Computed values

the reaction H2* → 2 H* on Mo(110) precovered with 10.7 H per nm² (1.12 nm² cell) was studied in r²SCAN+rVV10//rev-vdW-DF2 (remark: the same calculation in rev-vdW-DF2 missed its lab check on clean surfaces' barriers; the top lies below the separated reactants or products), where its reverse activation energy relative to the separately adsorbed products equals 1.16 eV, its transition-state energy relative to the gas-phase reactant equals -0.33 eV and its transition-state energy relative to that on the clean surface, both referenced to the gas phase equals 0.12 eV.